Calculated properties

* Ru(chd)(CO)3 adsorbed on Ru(10-15) precovered with 1.2 chd per nm², 1.69 nm² cell, chd: 1,3-cyclohexadiene: rev-vdW-DF2 (remark: this method missed its lab check on clean surfaces; an adsorbed state may be short-lived; it may split as it lands) adsorption energy penalty vs. the clean surface (positive = weaker binding) 0.55 eV